gaseous SeH(NCO), name: hydrido(isocyanato)selenium by binary-encounter-Bethe (BEB) theory on Hartree-Fock orbitals with an ωB97M-V threshold (remark: not checked against measurements) → electron-impact TICS at 70 eV 8.10 Å², electron-impact TICS at 100 eV 7.99 Å², electron-impact TICS at 200 eV 6.46 Å², electron-impact TICS at 500 eV 3.85 Å², electron-impact TICS at 1000 eV 2.35 Å²
gaseous Zn(NCO), name: (isocyanato)zinc by binary-encounter-Bethe (BEB) theory on Hartree-Fock orbitals with an ωB97M-V threshold (remark: not checked against measurements) → electron-impact TICS at 70 eV 6.92 Å², electron-impact TICS at 100 eV 7.02 Å², electron-impact TICS at 200 eV 6.10 Å², electron-impact TICS at 500 eV 3.99 Å², electron-impact TICS at 1000 eV 2.57 Å²
gaseous C2H5I, name: iodoethane by binary-encounter-Bethe (BEB) theory on Hartree-Fock orbitals with an ωB97M-V threshold (remark: not checked against measurements) → electron-impact TICS at 70 eV 11.1 Å², electron-impact TICS at 100 eV 10.4 Å², electron-impact TICS at 200 eV 7.78 Å², electron-impact TICS at 500 eV 4.38 Å², electron-impact TICS at 1000 eV 2.61 Å²
gaseous Nb(SH)5, name: pentakis(sulfanyl)niobium by binary-encounter-Bethe (BEB) theory on Hartree-Fock orbitals with an ωB97M-V threshold (remark: not checked against measurements; Hartree-Fock's electronic state may differ from DFT's) → electron-impact TICS at 70 eV 23.3 Å², electron-impact TICS at 100 eV 21.9 Å², electron-impact TICS at 200 eV 16.6 Å², electron-impact TICS at 500 eV 9.37 Å², electron-impact TICS at 1000 eV 5.59 Å²
gaseous PMe2Ph, name: dimethyl(phenyl)phosphine by binary-encounter-Bethe (BEB) theory on Hartree-Fock orbitals with an ωB97M-V threshold (remark: not checked against measurements) → electron-impact TICS at 70 eV 21.9 Å², electron-impact TICS at 100 eV 21.1 Å², electron-impact TICS at 200 eV 16.5 Å², electron-impact TICS at 500 eV 9.54 Å², electron-impact TICS at 1000 eV 5.75 Å²
gaseous In(OEt), name: ethoxoindium by binary-encounter-Bethe (BEB) theory on Hartree-Fock orbitals with an ωB97M-V threshold (remark: not checked against measurements) → electron-impact TICS at 70 eV 11.1 Å², electron-impact TICS at 100 eV 11.0 Å², electron-impact TICS at 200 eV 9.05 Å², electron-impact TICS at 500 eV 5.53 Å², electron-impact TICS at 1000 eV 3.42 Å²
gaseous SiH(OH)2, name: hydridodihydroxosilicon by binary-encounter-Bethe (BEB) theory on Hartree-Fock orbitals with an ωB97M-V threshold (remark: not checked against measurements) → electron-impact TICS at 70 eV 6.65 Å², electron-impact TICS at 100 eV 6.63 Å², electron-impact TICS at 200 eV 5.46 Å², electron-impact TICS at 500 eV 3.30 Å², electron-impact TICS at 1000 eV 2.02 Å²
gaseous HfCp(NH2)3, name: triamido(cyclopentadienyl)hafnium by binary-encounter-Bethe (BEB) theory on Hartree-Fock orbitals with an ωB97M-V threshold (remark: not checked against measurements; Hartree-Fock's electronic state may differ from DFT's) → electron-impact TICS at 70 eV 22.6 Å², electron-impact TICS at 100 eV 22.1 Å², electron-impact TICS at 200 eV 17.6 Å², electron-impact TICS at 500 eV 10.4 Å², electron-impact TICS at 1000 eV 6.33 Å²
gaseous BeBr, name: beryllium monobromide by binary-encounter-Bethe (BEB) theory on Hartree-Fock orbitals with an ωB97M-V threshold (remark: not checked against measurements) → electron-impact TICS at 70 eV 6.21 Å², electron-impact TICS at 100 eV 5.69 Å², electron-impact TICS at 200 eV 4.15 Å², electron-impact TICS at 500 eV 2.29 Å², electron-impact TICS at 1000 eV 1.35 Å²
gaseous TeCl2, name: tellurium dichloride by binary-encounter-Bethe (BEB) theory on Hartree-Fock orbitals with an ωB97M-V threshold (remark: not checked against measurements) → electron-impact TICS at 70 eV 10.9 Å², electron-impact TICS at 100 eV 10.3 Å², electron-impact TICS at 200 eV 7.71 Å², electron-impact TICS at 500 eV 4.33 Å², electron-impact TICS at 1000 eV 2.57 Å²
gaseous VI4, name: vanadium tetraiodide by binary-encounter-Bethe (BEB) theory on Hartree-Fock orbitals with an ωB97M-V threshold (remark: not checked against measurements; its ionization threshold is unsure; Hartree-Fock's electronic state may differ from DFT's) → electron-impact TICS at 70 eV 22.6 Å², electron-impact TICS at 100 eV 20.8 Å², electron-impact TICS at 200 eV 15.4 Å², electron-impact TICS at 500 eV 8.58 Å², electron-impact TICS at 1000 eV 5.10 Å²
gaseous iPr-fmd, name: the neutral radical of the N,N'-diisopropylformamidinato ligand by binary-encounter-Bethe (BEB) theory on Hartree-Fock orbitals with an ωB97M-V threshold (remark: not checked against measurements) → electron-impact TICS at 70 eV 20.7 Å², electron-impact TICS at 100 eV 20.5 Å², electron-impact TICS at 200 eV 16.5 Å², electron-impact TICS at 500 eV 9.75 Å², electron-impact TICS at 1000 eV 5.93 Å²